[r²SCAN on HSE06 geometries] GaP (gallium phosphide), complex formed by P-site Te and a P vacancy defect (Te_P–v_P), charge +1, spin 1/2, about C1 symmetry, nucleus: P with 4 Ga at 2.35 to 2.36 Å, 5.91 Å from the atom with the most spin (remark: this charge is never the stable one; the isotropic part lacks core polarization): A_iso(³¹P) = 103 MHz, axial hyperfine parameter b of phosphorus-31 (with A∥ = a + 2b) = 10.4 MHz